When Ga substituting for In in Ag2In2Se3Te (C2) (1 in 8) is calculated with DFT-LDA, the theoretical gap between filled and empty levels is 0.115 eV.
We ran BLYP on Ge (P-3m1) and found that its theoretical gap between filled and empty levels is 0.096 eV.
When a neutral In vacancy (site 4 of 6) in In2NP (P3m1) (36 atoms per supercell) is calculated with r2SCAN+D3(BJ) (remark: doubtful: the moment doesn't fit the electron count, so bands are partly filled on this k-mesh), the theoretical gap between filled and empty levels is 0.000 eV.
We ran RS-DDH on Si substituting for Ga in ScGaAl2N4 (Cmmm) (1 in 4) and found that its theoretical gap between filled and empty levels is 0.000 eV.
We ran GGA-PBEsol on a neutral S vacancy (site 3 of 5) in Pb5SnS5Se (Pm) (24 atoms per supercell) and found that its theoretical gap between filled and empty levels is 0.000 eV.
We ran HSE06 hybrid DFT on P substituting for Se in Mg3CdSe4 (P-43m) (1 in 16) (remark: doubtful: a missing or small moment may come from starting with too little spin, or none) and found that its theoretical gap between filled and empty levels is 0.000 eV.
We ran PBE0-1/3 on a neutral Cu-on-Li antisite in LiSr2CuO4 (P4/mmm) (32-atom cell) (remark: doubtful: the run may have ended in a false, metastable or unconverged electronic or spin state) and found that its theoretical gap between filled and empty levels is 0.000 eV, its net spin moment of the cell is 0.000 μB and its largest spin moment on one atom is 0.000 μB.
We ran GGA-PBEsol on a neutral As vacancy (site 3 of 4) in In7PAs4Sb2 (R3m) (42-atom cell) (remark: doubtful: it relaxed to a cell whose proportions differ from the given one's by over 8%) and found that its theoretical gap between filled and empty levels is 0.000 eV.
When a neutral Cd-on-Mg antisite defect in Cs2MgCdBi2 (P-4m2) (24 atoms per supercell) is calculated with r2SCAN meta-GGA, the theoretical gap between filled and empty levels is 0.090 eV.
We ran optB88-vdW on a Bi-on-Se substitution (next to 3 Hf) in Hf3ZrS4Se4 (P2/m) (site fraction 1/8) and found that its theoretical gap between filled and empty levels is 0.000 eV.
When an Au-on-Fe substitution (site 2 of 2) in FeSi2 (Cmce) (site fraction 1/8) is calculated with TASK, the theoretical gap between filled and empty levels is 0.000 eV.
We ran HSEsol on a neutral Ni vacancy in Na2NiO2 (Cmc21) (30 atoms per supercell) and found that its theoretical gap between filled and empty levels is 1.164 eV, its net spin moment of the cell is 2 μB and its largest spin moment on one atom is 0.807 μB.
When Bi substituting for Sn (site 2 of 2) in K3AuSn4 (Pmmn) (1 in 16) is calculated with r2SCAN+rVV10, the theoretical gap between filled and empty levels is 0.000 eV.
When InGa5N3As3 (P3m1) is calculated with HSE06 hybrid DFT, the theoretical gap between filled and empty levels is 0.000 eV.
When a Sn-on-In substitution (site 4 of 4) in In6NP5 (Pmm2) (site fraction 1/12) is calculated with r2SCAN+rVV10, the theoretical gap between filled and empty levels is 0.000 eV.
We ran GGA-PBEsol on a Te-on-Sb substitution (site 3 of 3) in Ga7AsSb6 (Imm2) (site fraction 1/12) and found that its theoretical gap between filled and empty levels is 0.000 eV.
We ran LC-ωPBE on a vanadium-on-Ca substitution in titanite-type CaGe2O5 (C2/c) (site fraction 1/4) and found that its theoretical gap between filled and empty levels is 7.770 eV, its net spin moment of the cell is 3 μB and its largest spin moment on one atom is 2.403 μB.
When a Pb-on-Hf substitution in HfTe5 (Cmcm) (site fraction 1/6) is calculated with HSE06 hybrid DFT, the theoretical gap between filled and empty levels is 0.000 eV.
We ran HSE06 hybrid DFT on an In-on-Hg substitution (site 2 of 3) in CdHg3Te4 (R3m) (site fraction 1/12) and found that its theoretical gap between filled and empty levels is 0.000 eV.
We ran HSE06+D3(BJ) on Te substituting for Se (site 1 of 7) in ZrSn3SSe7 (P1) (1 in 14) and found that its theoretical gap between filled and empty levels is 0.000 eV.
When a neutral O vacancy in MoOCl3 (C2) (30 atoms per supercell) is calculated with SCAN0, the theoretical gap between filled and empty levels is 2.191 eV, the net spin moment of the cell is 8 μB and the largest spin moment on one atom is 2.023 μB.
When a neutral Li interstitial in Ga8N3P3Sb2 (Pm) (32 atoms per supercell) is calculated with DFT-LDA, the theoretical gap between filled and empty levels is 0.000 eV.
When an Au-on-vanadium substitution in MgVO3 (Cmcm) (doped with 16.7% gold) is calculated with r2SCAN meta-GGA, the theoretical gap between filled and empty levels is 0.169 eV.
When a neutral Hg self-interstitial in Ag2HgBr2I2 (P2) (28 atoms per supercell) is calculated with GW (G0W0 from HSE06), the theoretical gap between filled and empty levels is 2.132 eV.
We ran DFT-LDA on P substituting for Ge (site 2 of 3) in Sn2Ge3Si7 (Pm) (1 in 6) and found that its theoretical gap between filled and empty levels is 0.000 eV.
When a neutral H vacancy in KCuH2 (I-42d) (32 atoms per supercell) is calculated with HSE06 hybrid DFT, the theoretical gap between filled and empty levels is 0.848 eV, the net spin moment of the cell is 1 μB and the largest spin moment on one atom is 0.064 μB.
When P substituting for Sb in Bi2Sb2STe5 (P-1) (1 in 6) is calculated with rVV10, the theoretical gap between filled and empty levels is 0.109 eV.
We ran HSE06+D3(BJ) on Br substituting for Te (site 2 of 2) in WMoSe2Te2 (P-3m1) (1 in 16) and found that its theoretical gap between filled and empty levels is 0.000 eV.
We ran r2SCAN+rVV10 on a P-on-Se substitution in W2SSeTe2 (P3m1) (site fraction 1/4) and found that its theoretical gap between filled and empty levels is 0.000 eV.
We ran GGA-PBEsol on In substituting for Pb (next to 5 Se and 1 Te) in Pb5Se2Te3 (Fmmm) (1 in 15) and found that its theoretical gap between filled and empty levels is 0.000 eV.
When a neutral Cu interstitial in Ca2PdH4 (I4/mmm) (35 atoms per supercell) is calculated with HSE06 hybrid DFT, the theoretical gap between filled and empty levels is 0.000 eV.
We ran HSEsol on a Te-on-As substitution in In2Ga2AsSb3 (P3m1) (site fraction 1/4) and found that its theoretical gap between filled and empty levels is 0.000 eV.